Computed values

crystal & space group & theory & surface energy [J/m2] \\
\hline
CeInNSe$_2$ (0001) & R$\bar{3}$m, No. 166 & r²SCAN & 0.03 \\
AgCd$_2$InSb$_4$ (1 0 0) & Pc, No. 7 & r²SCAN & 0.38 \\